Computed values

[Ta(C₄H₅NO₄)(OH)₃](aq), octahedral, singlet, ligand bound by 1 amine N and 2 carboxyl O; ligand, in any protonation state: iminodiacetate
functional: B3LYP-D4/C-PCM with 12 explicit outer waters
mean length of the Ta–O bonds to the ligand's carboxyl donors: 2.101 Å
mean Ta–N_amine distance: 2.383 Å
mean Ta–OH bond distance: 1.893 Å
number of H-bonds donated to outer-shell waters: 3
number of H-bonds accepted from outer-shell waters: 5

[TaO(C₂H₄NO₂)₂(OH)(H₂O)](aq), pentagonal bipyramidal, singlet, ligand bound by 2 amine N and 2 carboxyl O; ligand, in any protonation state: glycinate
functional: B3LYP-D4/C-PCM with 12 explicit outer waters
mean length of the Ta–O bonds to the ligand's carboxyl donors: 2.120 Å
mean Ta–N_amine distance: 2.295 Å
mean bond length ⟨Ta–O_oxo⟩: 1.768 Å
mean Ta–OH bond distance: 2.042 Å
mean Ta–O(H2O) bond length: 2.289 Å
number of H-bonds donated to outer-shell waters: 5

[Ta(C₂H₃O₂)(OH)₅]⁻ dissolved in water, octahedral, singlet, ligand bound by 1 carboxyl O; ligand, in any protonation state: acetate
functional: B3LYP-D4/C-PCM with 12 explicit outer waters
mean length of the Ta–O bonds to the ligand's carboxyl donors: 2.153 Å
mean Ta–OH bond distance: 1.980 Å
number of H-bonds donated to outer-shell waters: 4
number of H-bonds accepted from outer-shell waters: 8